First-principles data

At the HSE06@PBE level, Cd2SeTe (P-4m2) shows a calculated max. energy gap near EF of 1.174 eV and a calculated ε(lowest unoccupied) − ε(highest occupied) of 1.174 eV.
According to AM05, a neutral Al vacancy (site 2 of 3) in GaAlAs2 (P3m1) (48-atom cell) (remark: doubtful: the moment doesn't fit the electron count, so bands are partly filled on this k-mesh) has a calculated max. energy gap near EF of 0.490 eV and a calculated ε(lowest unoccupied) − ε(highest occupied) of 0.000 eV.
Experimentally, undoped Ga0.6In0.4Sb (alloy, F-43m) has a band gap of 0.4 eV (polycrystal, 300 K, electrical and optical). According to r2SCAN meta-GGA, Be substituting for Ga (site 2 of 2) in In2Ga3Sb5 (C2) (1 in 9) has a calculated max. energy gap near EF of 0.457 eV and a calculated ε(lowest unoccupied) − ε(highest occupied) of 0.000 eV.
At the r²SCAN+rVV10 level, a C atom occupying a N lattice site in Li2MnN2 (P-3m1) (1 out of 18) shows a calculated max. energy gap near EF of 0.598 eV and a calculated ε(lowest unoccupied) − ε(highest occupied) of 0.169 eV.
At the DFT (PBEsol) level, P substituting for O in Zn2HfO4 (I41/amd) (1 in 16) (remark: doubtful) shows a calculated max. energy gap near EF of 0.934 eV.
According to HSE06 hybrid DFT, a Si atom occupying an Al lattice site (site 1 of 3) in InAl3N4 (P3m1) (1 out of 12) has a calculated max. energy gap near EF of 1.865 eV and a calculated ε(lowest unoccupied) − ε(highest occupied) of 0.000 eV.
At the DFT (PBE) level, GeSiC2 (R3m) shows a calculated max. energy gap near EF of 1.441 eV and a calculated ε(lowest unoccupied) − ε(highest occupied) of 1.441 eV.
According to HSE06 hybrid DFT, a neutral vacancy on the S sublattice (3-fold site) in a sheet of titanium trisulfide (TiS3) (32-atom host supercell) has a calculated max. energy gap near EF of 1.270 eV and a calculated ε(lowest unoccupied) − ε(highest occupied) of 1.270 eV.
At the optB88-vdW level, a neutral vacancy on the O sublattice (site 4 of 8) in Ti3GeO8 (Cm) (36-atom host supercell) shows a calculated max. energy gap near EF of 1.426 eV and a calculated ε(lowest unoccupied) − ε(highest occupied) of 1.426 eV.
As measured, undoped Sc2O3 (Ia-3) has a band gap of 6.0 eV (approximate). At the DFT (PBE) level, a Sn atom occupying a Sc lattice site in scandia (Sc2O3) (R-3c) (x_Sn = 25%) (remark: doubtful: the moment doesn't fit the electron count, so bands are partly filled on this k-mesh) shows a calculated max. energy gap near EF of 2.332 eV and a calculated ε(lowest unoccupied) − ε(highest occupied) of 0.000 eV.
According to AM05, Na3CuO2 (C2/c) has a calculated max. energy gap near EF of 1.233 eV and a calculated ε(lowest unoccupied) − ε(highest occupied) of 1.233 eV.
At the HSE06@PBE level, Hf2ZrSe6 (C2/m) shows a calculated max. energy gap near EF of 1.243 eV and a calculated ε(lowest unoccupied) − ε(highest occupied) of 1.243 eV.
At the HSE06 hybrid DFT level, In substituting for Cd (site 2 of 2) in Cd2MnS3 (P3m1) (5.56% In) (remark: not the ground state) shows a calculated max. energy gap near EF of 1.513 eV, a total magnetic moment per cell of 46 μB and a largest atomic spin magnetic moment of 4.510 μB.
Experiment gives Pb0.5Sr0.5TiO3 (alloy) an optical gap of 3.55 eV (film). According to HSE06 hybrid DFT, a Bi atom occupying a Ti lattice site (site 2 of 2) in SrPbTi2O6 (P4mm) (x_Bi = 25%) has a calculated max. energy gap near EF of 0.838 eV, a calculated ε(lowest unoccupied) − ε(highest occupied) of 0.668 eV, a total magnetic moment per cell of 0.998 μB and a largest atomic spin magnetic moment of 0.233 μB.
According to HSE06 hybrid DFT, Cd4ZnS3Se2 (R3m) has a calculated max. energy gap near EF of 1.626 eV and a calculated ε(lowest unoccupied) − ε(highest occupied) of 1.626 eV.
According to HSE06 hybrid DFT, HfSnSSe3 (P3m1) has a calculated max. energy gap near EF of 0.933 eV and a calculated ε(lowest unoccupied) − ε(highest occupied) of 0.933 eV.
At the revTPSS level, P substituting for C (next to 1 Si and 3 Ti) in TiSiC2 (P3m1) (under -1.5% of biaxial strain in the (0001) plane (on the ordered crystal's own axes), 1 in 16) (remark: doubtful: the moment doesn't fit the electron count, so bands are partly filled on this k-mesh) shows a calculated max. energy gap near EF of 0.815 eV and a calculated ε(lowest unoccupied) − ε(highest occupied) of 0.000 eV.
According to DFT (PBEsol), a neutral vacancy on the I sublattice (4-fold site) in barium iodide (BaI2) (P31m) (27-atom host supercell) has a calculated max. energy gap near EF of 2.637 eV and a calculated ε(lowest unoccupied) − ε(highest occupied) of 0.070 eV.
According to MS2, Li4GeSiS6 (Cm) has a calculated max. energy gap near EF of 2.743 eV and a calculated ε(lowest unoccupied) − ε(highest occupied) of 2.743 eV.
In the lab, undoped SiC (6H, P63mc) shows a band gap of 3.0 eV (298 K). According to DFT (PBE), a N atom occupying a C lattice site (site 2 of 3) in 6H-silicon carbide (1 out of 24) has a calculated max. energy gap near EF of 1.334 eV and a calculated ε(lowest unoccupied) − ε(highest occupied) of 0.000 eV.
According to PBE+D3(BJ), Ga4SeS3 (Pm) has a calculated max. energy gap near EF of 1.779 eV and a calculated ε(lowest unoccupied) − ε(highest occupied) of 1.779 eV.
According to HSE06@PBE, AlB5N3P3 (Cm) has a calculated max. energy gap near EF of 1.209 eV and a calculated ε(lowest unoccupied) − ε(highest occupied) of 1.209 eV.
At the DFT-LDA level, a neutral vacancy on the Se sublattice in CaSeS (Cc) (24-atom host supercell) shows a calculated max. energy gap near EF of 0.804 eV and a calculated ε(lowest unoccupied) − ε(highest occupied) of 0.804 eV.
According to r2SCAN meta-GGA, F substituting for O (site 2 of 4) in Ge3SiO8 (P2/m) (6.25% F) has a calculated max. energy gap near EF of 2.297 eV and a calculated ε(lowest unoccupied) − ε(highest occupied) of 0.000 eV.
According to HSE06 hybrid DFT, a neutral vacancy on the Se sublattice in CdZnSeTe (P3m1) (36-atom host supercell) has a calculated max. energy gap near EF of 1.952 eV and a calculated ε(lowest unoccupied) − ε(highest occupied) of 1.952 eV.
At the SCAN level, Mg4SnSi3N8 (C2) shows a calculated max. energy gap near EF of 3.251 eV and a calculated ε(lowest unoccupied) − ε(highest occupied) of 3.251 eV.
At the HSE06 hybrid DFT level, a Zn atom occupying a Mn lattice site in sodium manganese dioxide (NaMnO2) (P2/c) (1 out of 8) shows a calculated max. energy gap near EF of 1.610 eV, a calculated ε(lowest unoccupied) − ε(highest occupied) of 1.610 eV, a total magnetic moment per cell of 3 μB and a largest atomic spin magnetic moment of 3.305 μB.
At the HSE06@PBE level, B2PSb (P3m1) shows a calculated max. energy gap near EF of 0.945 eV and a calculated ε(lowest unoccupied) − ε(highest occupied) of 0.945 eV.
At the DFT (PBEsol) level, a neutral vacancy on the Hf sublattice in Hf2N2O (I4/mmm) (25-atom host supercell) (remark: doubtful: the moment doesn't fit the electron count, so bands are partly filled on this k-mesh) shows a calculated max. energy gap near EF of 2.289 eV and a calculated ε(lowest unoccupied) − ε(highest occupied) of 0.000 eV.
According to HSE06 hybrid DFT, an Al atom occupying a C lattice site in bütschliite K2CaC2O6 (x_Al = 12.5%) has a calculated max. energy gap near EF of 5.128 eV, a calculated ε(lowest unoccupied) − ε(highest occupied) of 0.468 eV, a total magnetic moment per cell of 0.997 μB and a largest atomic spin magnetic moment of 0.252 μB.
At the HSE06@PBE level, a Te atom occupying a Se lattice site (site 1 of 2) in W3MoS4Se4 (Pmm2) (1 out of 8) shows a calculated max. energy gap near EF of 1.158 eV and a calculated ε(lowest unoccupied) − ε(highest occupied) of 1.158 eV.
At the HSE03 level, a Bi atom occupying a Si lattice site (site 4 of 5) in Ge7Si5 (P3m1) (1 out of 15) shows a calculated max. energy gap near EF of 0.290 eV and a largest atomic spin magnetic moment of 0.054 μB.